Calculated properties

We ran r²SCAN on a lanthanum dopant on a tungsten site (La<sub>W</sub>) in hexagonal WC (space group P-6m2, No. 187) (1 in 18) and found that its lattice constant a is 2.950 Å, its lattice constant c is 2.856 Å, its mean distance from the doped site to its 6 nearest neighbours is 2.402 Å and its change in volume per atom is 3.318 %. When Li3TeF (space group Pm-3m) is calculated with GGA-PBEsol, the lattice constant a is 4.166 Å, the density is 3.844 g/cm³, the mean distance to the nearest neighbour is 2.256 Å and the mean distance from Li to its 2 nearest neighbours is 2.083 Å.